DFT results

pristine CoSi2(111) terminated by a complete Si–Co–Si triple layer, surface Co atom (bonded to 7 Si, and to Zr of the adsorbate; 0.6 Å below the adsorbate-free surface's top heavy atom; one of 3 alike) beside intact adsorbed ZrCp(NMe2)3, adsorbed at a surface density of 0.91 × 10¹⁴ per cm² / r2SCAN+rVV10 (remark: partly dissociated, with a bond stretched by over 18%) / shortest Co–Si bond length: 2.26 Å / largest bond length d(Co–Si): 2.33 Å / Co–Zr bond length to the adsorbate: 3.22 Å